crystal & symmetry & functional & remark & formation energy [eV/atom] \\
\hline
SrRuO3 & Imma & revPBE & doubtful: it includes the strain energy of another functional's geometry & -1.6 \\